Compound; System; Theory; Remark; Result
amorphous InGaZnO4 of low density (4.75 g/cm³); O atom (neighbours Zn at 1.84 Å (which has 3 O), Zn at 1.90 Å (4 O), In at 2.07 Å (6 O)), defect-free, quenched sample 3, 1 eV broadening, energy scale calibrated to ZnO's measured peak; r2SCAN with half a core hole; "not checked against measurements; a learned potential made the glass"; "O K-edge absorption intensity at the top of peak 1 of 3 (as a cross section) 1.27 Mb; absolute height of the 2nd of 3 peaks in the oxygen K-edge absorption spectrum 0.84 Mb; O K-edge XAS peak height (absolute cross section, 3rd of 3 peaks) 0.72 Mb"
amorphous In-Ga-O with In:Ga = 3:1; O atom (neighbours Ga at 1.86 Å (which has 5 O), In at 2.07 Å (5 O), In at 2.17 Å (6 O)), pristine, quenched model 4, 1 eV broadening, energies calibrated against the measured ZnO peak; r2SCAN with half a core hole; "not checked against measurements; a learned potential made the glass"; "O K-edge absorption intensity at the top of peak 1 of 3 (as a cross section) 1.01 Mb; absolute height of the 2nd of 3 peaks in the oxygen K-edge absorption spectrum 0.84 Mb; O K-edge XAS peak height (absolute cross section, 3rd of 3 peaks) 0.67 Mb"
a-InGaZnO (In:Ga:Zn = 1:3:2); "O atom (of a hydroxyl; neighbours Ga at 1.84 Å (which has 4 O), In at 2.17 Å (6 O); H at 0.997 Å; 1.0 Å from the defect) at interstitial H (charge +1; as a hydroxyl; nearest metals Zn at 2.4 Å, Ga at 2.4 Å, In at 2.7 Å, Zn at 3.1 Å and In at 3.1 Å), 1 eV line broadening, absolute energy scale set by the measured peak of ZnO"; r2SCAN with a full core hole; "not checked against measurements; a learned potential made the glass"; "O K-edge absorption intensity at the top of peak 1 of 3 (as a cross section) 0.69 Mb; absolute height of the 2nd of 3 peaks in the oxygen K-edge absorption spectrum 1.34 Mb; O K-edge XAS peak height (absolute cross section, 3rd of 3 peaks) 0.49 Mb"
a-InGaZnO (In:Ga:Zn = 1:3:6); O atom (neighbours Ga at 1.84 Å (which has 4 O), Zn at 1.94 Å (5 O), Zn at 2.31 Å (5 O), In at 2.34 Å (6 O)), pristine, quenched model 1, 1 eV broadening, energies calibrated against the measured ZnO peak; LAK with a full core hole on r2SCAN geometries; "not checked against measurements; a learned potential made the glass"; "O K-edge absorption intensity at the top of peak 1 of 5 (as a cross section) 0.97 Mb; absolute height of the 2nd of 5 peaks in the oxygen K-edge absorption spectrum 0.85 Mb; O K-edge XAS peak height (absolute cross section, 3rd of 5 peaks) 0.66 Mb; oxygen K-edge X-ray absorption cross section at peak 4 of 5 0.64 Mb; oxygen K-edge X-ray absorption cross section at peak 5 of 5 0.47 Mb"